Calculated properties

| Crystal | Space group | Case | Theory | Result |
|---|---|---|---|---|
| CdI2-type titanium ditelluride | - | In-for-Ti substitution, sublattice concentration 1/9 | r2SCAN+D3(BJ) | lattice constant a 3.832 Å; unit cell dimension c 6.548 Å; average of the 6 shortest interatomic distances from the doping site 2.920 Å; relative change in volume per atom 2.785 % |
| Hf3Si2 | P4/mbm, no. 127 | Bi-for-Si substitution, sublattice concentration 1/12 | r2SCAN | lattice constant a 7.061 Å; unit cell dimension c 3.690 Å; average of the 9 shortest interatomic distances from the doping site 2.874 Å; relative change in volume per atom 2.570 % |
| Y2Cs2S3Te | P3m1, no. 156 | - | HSE06 | lattice constant a 4.182 Å; unit cell dimension c 16.53 Å; volumetric mass density 4.426 g cm⁻³; avg. NN distance r_NN 3.003 Å; separation of the closest pair of atoms 2.786 Å |
| Zn2Cd3MgSe6 | Cm, no. 8 | - | HSE06 | lattice constant a 15.63 Å; b-axis length 4.208 Å; unit cell dimension c 10.05 Å; volumetric mass density 5.036 g cm⁻³; avg. NN distance r_NN 2.535 Å; lattice parameter β (conventional cell) 105.6 deg |
| Zn7Ru9Sb8 | Fm-3m, no. 225 | As-for-Sb substitution (4-fold site), sublattice concentration 1/8 | r2SCAN | lattice constant a 11.84 Å; average of the 4 shortest interatomic distances from the doping site 2.489 Å; relative change in volume per atom -1.645 % |
| antifluorite magnesium silicide | - | As-for-Mg substitution, sublattice concentration 1/32 | r2SCAN | lattice constant a 6.336 Å; average of the 4 shortest interatomic distances from the doping site 2.713 Å; relative change in volume per atom -0.120 % |
| CuNiY | Pmma, no. 51 | - | PBEsol | lattice constant a 4.006 Å; b-axis length 3.626 Å; unit cell dimension c 7.104 Å |
| UCoO4 | Imma | Fe substituting for Co, 1 in 4 | PBEsol | lattice constant a 6.487 Å; b-axis length 6.828 Å; unit cell dimension c 6.295 Å; average of the 6 shortest interatomic distances from the doping site 2.054 Å; relative change in volume per atom 0.427 % |
| Ga3Fe5 | Cmmm, no. 65 | - | r2SCAN | lattice constant a 7.447 Å; b-axis length 7.646 Å; unit cell dimension c 3.563 Å |
| layered hexagonal MoMgN2 | - | Te-for-Mg substitution, sublattice concentration 1/8 | r2SCAN | lattice constant a 2.924 Å; unit cell dimension c 10.91 Å; average of the 6 shortest interatomic distances from the doping site 2.332 Å; relative change in volume per atom 4.690 % |
| Zn3Hf3N | Fd-3m, no. 227 | - | r2SCAN | lattice constant a 11.94 Å |
| Ir3Si | I4/mcm | Li substituting for Si, 1 in 8 | r2SCAN | lattice constant a 5.226 Å; unit cell dimension c 8.002 Å; average of the 8 shortest interatomic distances from the doping site 2.546 Å; relative change in volume per atom -0.382 % |
| SrIrBN | P4/nmm | - | r2SCAN | lattice constant a 3.773 Å; unit cell dimension c 8.056 Å |
| tungsten(VI) oxide (WO3) | P-421m, no. 113 | Bi-for-W substitution, dopant: Bi, 12.5% | PBEsol | lattice constant a 7.669 Å; unit cell dimension c 3.900 Å; average of the 6 shortest interatomic distances from the doping site 2.041 Å; relative change in volume per atom 2.710 % |
| Ta2NbAsP2 | Amm2 | - | r2SCAN | lattice constant a 3.356 Å; b-axis length 10.08 Å; unit cell dimension c 5.813 Å; volumetric mass density 9.993 g cm⁻³; avg. NN distance r_NN 2.552 Å; separation of the closest pair of atoms 2.538 Å |
| AuCs5As2 | R-3m, no. 166 | - | HSE06 | lattice constant a 6.275 Å; unit cell dimension c 28.71 Å; volumetric mass density 5.146 g cm⁻³; avg. NN distance r_NN 3.285 Å; mean As NN distance 2.507 Å |